DFT results

ordered InAs₀.₅P₀.₅ (P4̄m2), +2% [001] uniaxial strain, lateral dimensions fixed; DFT (PBE); softest optical mode frequency at q = 0 (negative if unstable): 57.87 1/cm
K₂TeBrF₆ (Fm3̄m); MS2; density of states N(E) averaged over approximately EF ± 0.2 eV: 0.382 states/eV per atom
Ni₃Ag₂CuSn₂ (Pm), under biaxial strain of +1.5% in the (010) plane; DFT (r2SCAN); calculated energy band gap: 0.00 eV
HgGa (Aem2), in the InGa lattice; revPBE (remark: doubtful); density of states N(E) averaged over approximately EF ± 0.2 eV: 0.415 states/eV per atom